First-principles data

Task: estimate the r²SCAN molecular dynamics result for the recoil ejection of Au from the surface of adsorbate-free Au(100) (single trajectory, 4.465 eV recoil of the topmost Au atom along the outward surface normal, 8 Au–Au bonds to the substrate, cell area 1.35 nm², T = 0 K).
Answer: rise of the Au (at 24.9 fs) 0.51 Å, rise of the Au (at 52.64 fs) 1.05 Å, rise of the Au (at 83.38 fs) 1.58 Å, rise of the Au (at 112.35 fs) 2.03 Å, rise of the Au (at 154.35 fs) 2.56 Å and rise of the Au (at 202.35 fs) 3.05 Å